Calculations on gaseous GaMe2Ph (name: dimethyl(phenyl)gallium) with binary-encounter-Bethe (BEB) theory on Hartree-Fock orbitals with an ωB97M-V threshold (remark: not checked against measurements) yield a Maxwellian electron-impact ionization rate coefficient at Te = 2 eV of 7.1e-16 m³/s, a Maxwellian electron-impact ionization rate coefficient at Te = 3 eV of 5.1e-15 m³/s, a Maxwellian electron-impact ionization rate coefficient at Te = 5 eV of 3e-14 m³/s and a Maxwellian electron-impact ionization rate coefficient at Te = 10 eV of 1.5e-13 m³/s.

With r²SCAN ΔSCF on r²SCAN+rVV10 geometries, we obtain for a Cl atom (bonded to Al, and to Si of the surface) of intact adsorbed AlMe2Cl on dried a-SiO2 slab with a free OH coverage of 1.4 nm⁻² and strained Si exposed at the surface (at a coverage of 0.69/nm²) (remark: its lab check passed, but had no case like this; one small patch, and a learned potential made the glass; the surface is metastable, as it has a lower form; at best metastable, as a reacted form is lower) a BE(Cl 2p3/2) relative to E_vac of the surface prior to adsorption (single-line experimental calibration) of 206.45 eV.